Calculated properties

Formula & Symmetry & Case & Theory & Remark & Result \\
\hline
C$_{4}$H$_{8}$Li$_{2}$O$_{8}$ & P$\bar{1}$, no. 2 & F$_{O}$, on the 2i (0.34, 0.23, 0.47) site & r²SCAN+rVV10 with HSE06 band edges & - & emission width at 300 K (hole capture at charge 0) 1.16 eV \\
BaTeS$_{3}$ & Pnma, no. 62 & v$_{S}$, on the 8d position, fractional coordinates 0.12, 0.51, 0.84 & r²SCAN+rVV10 with HSE06 band edges & further charges may be stable & emission width at 300 K (electron capture at charge +1) 0.36 eV \\